Computed values

Rh₃Ni (#221), (111) facet, 8.6-Å-thick slab / DFT-LDA (remark: doubtful) / workfunction 5.43 eV
LaAuSb (#194), Cd-on-Sb substitution, 1 out of 12 / r²SCAN / substitution energy 1.69 eV
ordered Mg₀.₇₅Hg₀.₂₅S (#31), Ga-on-Mg substitution (site 2 of 2), 1 out of 12 / PET-OMat-S (machine-learned potential) / substitution energy 1.87 eV
ordered Hf₀.₂Ti₀.₈C (#87) / TM / N(E) within ~0.4 eV of EF 0.155 states/eV per atom
CuGeP₂, film, in (110) orientation,, thickness ≈ 8 Å, indices referred to the ordered cell, Sb substituted for the outermost P / GGA-PBEsol / N(E) within ~0.2 eV of EF 0.268 states/eV per atom
Fe₃Al₂Ge (#194), (101̄0) facet, 12.6-Å-thick slab / r²SCAN / N(E) within ~0.2 eV of EF 0.477 states/eV per atom / DOS spin polarization near EF -24.04 % / largest single-site spin moment (m_max) 2.721 μ_B
ordered Sc₀.₅In₀.₅N (#1), Hf-on-Sc substitution (site 3 of 3), 1 out of 6 / DFT-LDA / computed largest energy gap near the Fermi level 1.604 eV / computed occupied-unoccupied gap 0.000 eV
Mg₈La, film, in (110) orientation,, ~14 Å thick ({100} of the parent cubic lattice) / BEEF-vdW / N(E) within ~0.2 eV of EF 0.631 states/eV per atom
Ta₄Ir (#87), (110) facet, 10.1-Å-thick slab / r²SCAN / γ_surf 3.45 J/m2
BiSF (#156) / r²SCAN+D3(BJ) (remark: doubtful) / unit cell dimension c 4.332 angstrom / average interlayer distance d 4.332 angstrom
Mo₄Cr₅ (#139), (110) facet, 6.3-Å-thick slab / HSE / workfunction 4.89 eV
FeAlGe (#129) / GGA-PBEsol (remark: without LO-TO splitting) / top zone-centre optical mode 361 cm⁻¹
Co₂₁B₆Sn₂ (#225), Cu-on-Co substitution (12-fold site), 1 out of 21 / PBEsol+DMFT / largest persistent d-electron local moment in the paramagnet 0.587 μ_B / highest instantaneous on-site magnetic moment of the d electrons 1.526 μ_B
BaCa2MgSn2O8 (P-3) / r²SCAN / effective mass of electrons 0.41 m₀
TiPtPd2 (P4/mmm) / HSE / V/N 14.7 Å^3/atom
Ta3WAl12 (Immm) / EAM (force field) / highest Gamma-point phonon wavenumber of the calculated cell 322.5 cm⁻¹ / mixing energy relative to TaAl₃ and WAl₃ in the I4/mmm structure -0.610 meV/atom
BaSr₃Pd (#221) / r²SCAN / N(E) within ~0.4 eV of EF 0.814 states/eV per atom
CaY₃Zr₂N₆ (#12), (100) facet, 14.2-Å-thick slab / r²SCAN / N(E) within ~0.2 eV of EF 0.118 states/eV per atom
TiVO₄, film, in (110) orientation,, ~14 Å slab cut parallel to {112} of the tetragonal parent structure, with S occupying the outermost O sites / HSE / net magnetization 0.17 μB/atom
CoNiInSb (Pmma) / GGA-PBEsol / polycrystalline P-wave velocity 4.667 km/s / polycrystalline shear wave velocity 2.356 km/s / θD from elastic constants 307.5 K
ordered LaPd₂In₀.₅Al₀.₅ (#164), Sn-on-In substitution, 1 out of 4 / AM05 / N(E) within ~0.4 eV of EF 0.566 states/eV per atom
Pd8CuIn2 (C2/m) / SevenNet-l3i5 (machine-learned potential) / bulk modulus B0 130 GPa
chalcopyrite CdGeP2 (I-42d), Fe substituting for Ge, 1 in 8 / PET-OMat-S (machine-learned potential) / substitution energy 0.94 eV
Cs₂NbSBr₅ (#107), neutral vacant Br site (site 1 of 2), 36-atom cell, chemical potentials of the pure elements / r²SCAN / formation enthalpy 1.57 eV